First-principles data

crystal	symmetry	theory	result
TiMnKSe₃	No. 2	r2SCAN shifted to the HSE06 gap	static refractive index n(0) 2.61; electronic part of the relative permittivity (εel) 6.82; RI at 589 nm 2.75; optical birefringence (λ → ∞) 0.463; optical birefringence at 589 nm 0.577; photon energy at which the direct absorption coefficient reaches 1 μm⁻¹ 1.71 eV
Ni₂SrTeO₆	No. 146	r2SCAN+U	CBM effective mass 0.46 mₑ
AlGaZn₂La₄	No. 166	r²SCAN	asymmetry parameter η of the Al EFG tensor 0.00; magnitude of CQ(Al) 0.306 MHz; highest nuclear quadrupole resonance frequency of aluminum 0.092 MHz
GdAtCl₂	No. 12	r2SCAN+rVV10	absolute value of the spin moment μS at the Gd site (SOC included) 6.92 μ_B